Calculated properties

Within r2SCAN-D4//PBE0-D3(BJ), the gas-phase reaction RuBr3 + SiH4 → RuHBr2 + SiH3Br (remark: not checked against measurements; oxidative addition wasn't searched) is found to have a Δ‡H (one step, 298 K, from separated reactants) of -9.7 kJ mol⁻¹. Within r2SCAN with half a core hole, an O atom (neighbours Zn at 1.89 Å (which has 4 O), In at 2.04 Å (6 O), In at 2.04 Å (5 O)) in amorphous InGaZnO4 (cooled at 3 K/ps) (defect-free, quenched sample 1, 1 eV broadening, energy scale calibrated to ZnO's measured peak) (remark: not checked against measurements; a learned potential made the glass) is found to have an O K-edge absorption cross section at the 1st of 3 peaks of 0.88 Mb, a σ_peak (O K-edge, 2nd of 3 peaks) of 1.00 Mb and an O K-edge absorption cross section at the 3rd of 3 peaks of 0.96 Mb.